DFT results

Rb2Zn2O3 in C2/m by vdW-DF3-opt2 => crystal density 5.07 g/cm3, energy relative to competing phases 11 meV/atom
SrRuSi2 in P2_1/m by r2SCAN meta-GGA => E_f -0.6 eV atom⁻¹
ν-DyBO3, gap: HSE06, wavelength: 589, thickness: 500 by an independent-particle absorption spectrum (r²SCAN, shifted to HSE06's gap) (remark: 4f levels left out) => theoretical optical absorption edge minus bandgap 0.22 eV, n at 589 nm 1.82, birefringence at a wavelength of 589 nm 0.101
MgHfN2 in I4_1/amd by rev-vdW-DF2 => E_f -1.6 eV atom⁻¹